Computed values

Crystal  Space group  System  Theory  Remark  Result
AuCu  R-3m  Ni substituting for Au, 1 in 16  optPBE-vdW  doubtful: it includes the strain energy of another functional's geometry  energy of substitution 0.07 eV
NaHClBr  Cm  -  GW (G0W0 from r2SCAN)  -  computed minimum vertical band gap 7.518 eV